Q: What does MS2 give for Nb4As2O (P-6m2)?
A: The density of states within about 0.2 eV of the Fermi level is 0.317 states/eV per atom.

Task: estimate the WC result for RuSi2 (Fm-3m).
Answer: density of states within about 0.2 eV of the Fermi level 0.738 states/eV per atom and mean Fermi velocity 5.738 10⁵ m/s

Q: What does GGA-PBEsol give for MnSnNP (P3m1) (uniaxially strained by -1% along [1-100])?
A: The density of states within about 0.2 eV of the Fermi level is 0.509 states/eV per atom, the mean Fermi velocity is 3.078 10⁵ m/s, the spin polarisation near the Fermi level is -25.03 %, the largest spin moment on one atom is 1.977 μB, the energy relative to the unstrained cell is 0.493 meV/atom and the uniaxial stress, positive in tension is -0.992 GPa.

Task: estimate the r²SCAN result for Mn3Ni3SbP2 (P-6).
Answer: density of states within about 0.2 eV of the Fermi level 0.561 states/eV per atom, spin polarisation near the Fermi level -15.19 % and largest spin moment on one atom 3.374 μB

Task: estimate the GGA-PBEsol result for PbReO3 (P63mc).
Answer: density of states within about 0.2 eV of the Fermi level 0.423 states/eV per atom

Q: What does GGA-PBE give for ordered Hf0.5Ti0.5N (P-3m1)?
A: The density of states within about 0.2 eV of the Fermi level is 0.417 states/eV per atom and the mean Fermi velocity is 4.073 10⁵ m/s.

Task: estimate the GGA-PBEsol result for In3Cu3Sn2 (Pmm2).
Answer: density of states within about 0.2 eV of the Fermi level 0.376 states/eV per atom

Task: estimate the LAK result for InPb3 (Fm-3m).
Answer: density of states within about 0.2 eV of the Fermi level 0.595 states/eV per atom